B3LYP-D4/C-PCM with no outer waters gives [Ru(H2O)6]³⁺ in aqueous solution (octahedral, S = 1/2) a shortest Ru–OH2 bond length of 2.025 angstrom and a largest Ru–O_w bond distance of 2.084 angstrom.